Simulation summary

Mg2Zn3Cd3O8 (space group Pm) by r²SCAN -> formation enthalpy -1.8 eV per atom
Sn3S4Se2 (space group P3m1) by PBE+D3 -> V/N 24 Å³ per atom
B3 aluminum monophosphide, (110) surface plane, film 7.8 angstroms in thickness by r²SCAN (remark: doubtful: it includes the strain energy of another functional's geometry) -> γ_surf 1.0 J/m^2
Cu2InAlO4 (space group R-3m), (11-20) surface plane, film 4.6 angstroms in thickness by r²SCAN -> ionization energy 4.5 eV
ordered HgSe0.2Te0.8 (space group Cm), (010) surface plane, film 6.8 angstroms in thickness by PBEsol -> γ_surf 0.2 J/m^2
Nb3As3I2Br (space group Cm) by PBE (remark: doubtful: the cell and its end members may not have kept one structure) -> energy relative to the composition-weighted average of NbAsI and NbAsBr in their Cm forms 9.926 meV atom⁻¹
YInN2 (space group Imm2), titanium atom occupying an yttrium lattice site (site 3 of 4), substitution level 1/8 by PBE -> ΔE_sub 0.8 eV
ordered W0.5Mo0.5N (space group P3m1) by PBE -> electronic density of states near the Fermi level (within about 0.4 eV) 0.691 states/eV per atom
pyrite palladium diselenide, (100) surface plane, film 9.3 angstroms in thickness by PBEsol -> electronic density of states near the Fermi level (within about 0.2 eV) 0.411 states/eV per atom
ordered GaTe0.25Se0.75 (space group P3m1), chlorine atom occupying a selenium lattice site (site 2 of 3), substitution level 1/12 by PBE+D3(BJ) -> unit-cell parameter a 3.872 angstrom, cell length c 16.08 angstrom, average distance from the dopant site to its 3 nearest neighbors 2.594 angstrom, relative change in mean atomic volume 0.113 %
Ce3ZrO8 (space group Pm-3m) by SevenNet-l3i5 (machine-learned potential) -> V/N 13 Å³ per atom
L12 Fe3Ge, (111) surface plane, film 6.2 angstroms in thickness by revPBE -> largest atomic spin magnetic moment 2.325 Bohr magnetons
Mg4ZnO5 (space group R-3m), Sb substituting for Zn, 1 in 4 by PET-OMat-S (machine-learned potential) -> ΔE_sub 4.3 eV
InGaNAs (space group P3m1), (11-20) surface plane, film 3.7 angstroms in thickness by PBE+D3(BJ) (remark: doubtful: it includes the strain energy of another functional's geometry) -> γ_surf 0.8 J/m^2
monoclinic Ba2BiTaO6 by r²SCAN -> unit-cell parameter a 10.47 angstrom, b-axis length 6.050 angstrom, cell length c 6.115 angstrom, density 7.992 g/cc, mean nearest-neighbour distance 2.173 angstrom, β angle of the conventional unit cell 125.3 °
alpha-quartz germanium(IV) oxide, (0001) surface plane, film 7.6 angstroms in thickness by PBE+D3 (remark: doubtful: it includes the strain energy of another functional's geometry) -> γ_surf 1.0 J/m^2
In3AlN3Sb (space group Pmm2), neutral Sb-on-Al antisite, 32-atom cell, from the pure elements by PBEsol -> defect formation enthalpy ΔH_f 2.0 eV
ordered In0.5Al0.5N (space group P3m1), gallium atom occupying an aluminum lattice site (site 1 of 3), substitution level 1/9 by PBE -> unit-cell parameter a 3.349 angstrom, cell length c 16.48 angstrom, average distance from the dopant site to its 4 nearest neighbors 2.038 angstrom, relative change in mean atomic volume 0.516 %
AlInO3 (space group R3c) by LDA -> calculated E_g^dir 2.140 eV
MgZnPI (space group P3m1), (11-20) surface plane, film 6.4 angstroms in thickness by HSE06 -> conduction band minimum below the vacuum level 3.2 eV
MgZn2O3 (space group P3m1), neutral zinc on the magnesium site (site 1 of 2), 36-atom supercell, referenced to the pure elements by MACE-MPA-0 (machine-learned potential) -> defect formation enthalpy ΔH_f 2.3 eV
Ta2Nb2P3N (space group C2), silicon atom occupying a phosphorus lattice site (next to 2 Nb and 4 Ta), with 16.7% silicon by PBEsol -> calculated E_LUMO − E_HOMO 0.000 eV
CdZnC4N4S4 (space group I-4) by PBEsol -> calculated widest DOS gap near the Fermi level E_F 3.549 eV, calculated E_LUMO − E_HOMO 3.549 eV
ordered Hf0.25Zr0.75O2 (space group Amm2), neutral vacancy on the zirconium sublattice (site 2 of 2), 24-atom supercell, referenced to the pure elements by LDA (remark: doubtful: it includes the strain energy of another functional's geometry) -> defect formation enthalpy ΔH_f 17.6 eV